DFT results

## WTeSe [C2/m]
HSE06 results
calculated band gap: 0.00 eV

## Ca3Pd2Ga2 [Pbcm]
PBEsol results
bulk modulus: 59 GPa

## (C2SF7)(AsF6) [P21/c], (001) slab
r2SCAN+rVV10 results
remark: perhaps lowered by a distortion
surface energy: 0.10 J/m²

## NaCaTiTaO6 [P21]
HSE06 results
calculated least direct gap: 4.34 eV
calculated band gap with spin-orbit coupling: 4.27 eV